DFT results

La$_{2}$Pt$_{4}$AlGe$_{3}$ (P$\bar{4}$m2, tetragonal), neutral vacant Pt site (Va$_\text{Pt}$) (site 2 of 3), 30 atoms per supercell
functional: r²SCAN
remark: doubtful: the cell may not be fully relaxed
average outward displacement of the defect's nearest neighbors: -0.057 Å
largest displacement of a host atom: 0.072 Å

Ga$_{6}$AlAs$_{6}$Sb (R3m, rhombohedral), neutral vacant Ga site (Va$_\text{Ga}$) (site 6 of 6), 42 atoms per supercell
functional: r²SCAN
average outward displacement of the defect's nearest neighbors: -0.518 Å
largest displacement of a host atom: 2.164 Å